A (001) slab of O3 Sr1 Zr1 (space group Pnma) was studied in r²SCAN (remark: with the H2O split), where its ΔE_ads(H2O) at a metal/metalloid cation site equals -1.96 eV.
A (101) slab of Cu1 O6 V2 (space group P-1) was studied in r2SCAN+U, where its ΔE_ads(H2O) at a metal/metalloid cation site equals -0.73 eV, its ΔE_ads(CO) at a metal/metalloid cation site equals -0.18 eV and its adsorption energy difference (CO minus H2O) at a metal or metalloid cation site equals 0.55 eV.